First-principles data

## InGaAlN3 (Pmm2), Pmm2-ordered, unlike-pair fraction 20%
mBEEF results
remark: doubtful: it includes the strain energy of another functional's geometry
energy relative to the Pmm2 order with 60% unlike pairs: 3.973 meV/atom